Computed values

Ta2Nb3C5 in Amm2
functional: r2SCAN meta-GGA
calculated band gap: 0.00 eV

Hf4ZrSe10, two-dimensional structure, +1.2% in-plane biaxial strain
functional: DFT (PBEsol)
calculated band gap: 0.53 eV